1. amorphous InGaZnO4 bearing 6.9 OH groups per square nanometer, surface Zn atom (bonded to 4 O, and to O of the adsorbate; 2.5 Å below the adsorbate-free surface's top heavy atom) beside reacted CO2 (turned into CHO3 (with OH from the slab, on In and Zn)), adsorbate coverage of 0.86 per nm²: r2SCAN ΔSCF on r2SCAN+rVV10 geometries (remark: its lab check passed, but had no case like this; one small patch, and a learned potential made the glass; the surface is metastable, as it has a lower form; other products may be lower) Zn 2p3/2 core-level shift with respect to the substrate line 0.16 eV, initial-state contribution to the Zn 2p3/2 core-level shift relative to the substrate peak -0.17 eV, final-state term of ΔEB(Zn 2p3/2) relative to the substrate peak 0.33 eV
2. gaseous RuCp(OH)(CO)2: ωB97X-D3(BJ) electric dipole moment 3.45 D
3. β-N4Si3, As_N, Wyckoff letter h, multiplicity 6, 3-fold coordinated by Si, mean bond length 1.74 Å: r2SCAN meta-GGA (remark: this charge state isn't settled) nearest-neighbour As–Si distance, charge state -4 2.37 angstrom, As dopant offset from the lattice site at q = -4 2.06 angstrom
4. the reaction SiI2CH2CHCH2* → SiICH2CHCH2* + I* on Si-terminated NiSi2(111): rev-vdW-DF2 length of the breaking Si-I bond in the transition state 2.79 angstrom, transition-state imaginary-mode wavenumber with immobile slab atoms, sign dropped 35 cm-1, q_Bader(ads) at the TS -1.24 e, E_ZPE(TS) − E_ZPE(IS) -0.02 eV